DFT results

According to r2SCAN, Cu3Mg2O6 [P1] has a computed least direct gap of 0.37 eV.